First-principles data

Formula, Space group, System, Method, Remark, Density of states within about 0.2 eV of the Fermi level [states/eV per atom], Spin polarisation near the Fermi level [%], Largest spin moment on one atom [μB], Energy relative to the unstrained cell [meV/atom], "Uniaxial stress, positive in tension [GPa]"
cubic UAl₃, Pm3̄m, "+2.25% uniaxial deformation along [001], cell otherwise fixed", hybrid DFT (HSE06), not the ground state, 0.385, -0.48, 2.399, 5.241, 3.629